We ran r2SCAN on the point defect Al$_{\mathrm{Ge}}$ (6-fold site) in BaGe$_7$P$_{12}$ (#148) (1 in 14) (remark: doubtful) and found that its ΔE$_{sub}$ is -0.75 eV.
We ran HSE06 on the point defect Ga$_{\mathrm{B}}$ (site 1 of 2) in InAl$_3$B$_2$As$_6$ (#1) (1 in 8) (remark: doubtful: it includes the strain energy of another functional's geometry) and found that its ΔE$_{sub}$ is -2.47 eV.
When Pb substituting for In in In2MnZr2S6 (C2/m) (1 in 6) is calculated with LDA (remark: not the ground state; doubtful: it includes the strain energy of another functional's geometry), the ΔE$_{sub}$ is 0.06 eV.
We ran PET-OMat-S (machine-learned potential) on Co substituting for Pd (next to 6 Hg and 3 La) in LaPdHg (P31m) (1 in 9) and found that its ΔE$_{sub}$ is 1.75 eV.
We ran MACE-MPA-0 (machine-learned potential) on the point defect N$_{\mathrm{O}}$ (site 2 of 2) in NaBaTa$_2$O$_6$ (#12) (1 in 18) and found that its ΔE$_{sub}$ is 2.59 eV.
When the point defect Bi$_{\mathrm{Sn}}$ in TiRuIrSn (#119) (1 in 8) is calculated with HSE06, the ΔE$_{sub}$ is 1.71 eV.
When the point defect As$_{\mathrm{Se}}$ in Hg$_2$Zn$_2$SeTe$_3$ (#160) (1 in 4) is calculated with r2SCAN, the ΔE$_{sub}$ is 1.36 eV.
When the point defect In$_{\mathrm{Cu}}$ in fcc copper (1 in 27) is calculated with r2SCAN+SOC (remark: doubtful: it includes the strain energy of another functional's geometry), the ΔE$_{sub}$ is 0.28 eV.
When the point defect Hf$_{\mathrm{Sc}}$ (site 1 of 2) in Sc$_8$CuC$_4$ (#2) (1 in 16) is calculated with GAM, the ΔE$_{sub}$ is -0.24 eV.
We ran r2SCAN+rVV10+SOC on the point defect Pb$_{\mathrm{In}}$ (site 7 of 7) in In$_7$GaP$_6$As$_2$ (#156) (1 in 21) (remark: doubtful) and found that its ΔE$_{sub}$ is 1.67 eV.
We ran r2SCAN on Hf substituting for Sc (site 2 of 3) in Sc8C5 (C2/m) (1 in 16) and found that its ΔE$_{sub}$ is -0.21 eV.
We ran AM05 on Sb substituting for As in CuAl3As2Se2 (P-4m2) (1 in 8) (remark: doubtful: it includes the strain energy of another functional's geometry) and found that its ΔE$_{sub}$ is 0.95 eV.
We ran AM05 on the point defect Sb$_{\mathrm{Se}}$ in Au$_3$VSe$_4$ (#215) (1 in 16) (remark: doubtful: it includes the strain energy of another functional's geometry) and found that its ΔE$_{sub}$ is 0.88 eV.
When the point defect Se$_{\mathrm{Te}}$ (site 5 of 5) in ordered Hf$_{0.2}$Ti$_{0.8}$Te$_2$ (#164) (1 in 30) is calculated with rVV10, the ΔE$_{sub}$ is -0.58 eV.
When the point defect Lu$_{\mathrm{In}}$ in InSiTe$_3$ (#162) (1 in 6) is calculated with SCAN+rVV10 (remark: doubtful: it includes the strain energy of another functional's geometry), the ΔE$_{sub}$ is -2.65 eV.
We ran HSE06 on the point defect Te$_{\mathrm{S}}$ (site 2 of 2) in ordered CdS$_{0.5}$Se$_{0.5}$ (#25) (1 in 6) (remark: doubtful: it includes the strain energy of another functional's geometry) and found that its ΔE$_{sub}$ is 0.47 eV.
When the point defect Ag$_{\mathrm{Bi}}$ in USbBi (#129) (1 in 8) is calculated with PBEsol, the ΔE$_{sub}$ is 0.54 eV.
When P substituting for Se in Y6Te3Se2 (C2/m) (1 in 6) is calculated with r2SCAN+SOC (remark: doubtful: it includes the strain energy of another functional's geometry), the ΔE$_{sub}$ is 0.02 eV.
When Hg substituting for Zn (site 6 of 8) in Zn8S5Te3 (P3m1) (1 in 32) is calculated with HSE06, the ΔE$_{sub}$ is 1.32 eV.
We ran PBEsol on the point defect Ag$_{\mathrm{Zn}}$ in ordered Mg$_{0.5}$Zn$_{0.5}$Ni$_2$ (#216) (1 in 4) and found that its ΔE$_{sub}$ is 0.33 eV.
We ran r2SCAN+SOC on Pt substituting for Au (9-fold site) in BaAu3Si (I4mm) (1 in 15) (remark: doubtful: it includes the strain energy of another functional's geometry) and found that its ΔE$_{sub}$ is -0.20 eV.
When Au substituting for Cu in Ag2CuSnSe4 (I-4) (1 in 4) is calculated with r2SCAN, the ΔE$_{sub}$ is 0.76 eV.
When the point defect Be$_{\mathrm{In}}$ in thortveitite-type indium digermanate (#12) (1 in 6) is calculated with PBEsol, the ΔE$_{sub}$ is 0.92 eV.
We ran r2SCAN on the point defect Zr$_{\mathrm{Sr}}$ in Sr$_2$PdCu$_3$Sn$_4$ (#21) (1 in 6) and found that its ΔE$_{sub}$ is 1.67 eV.